Task: estimate the PBEsol result for HfZrAu2 [Pmmm, #47].
Answer: incompressibility 141 GPa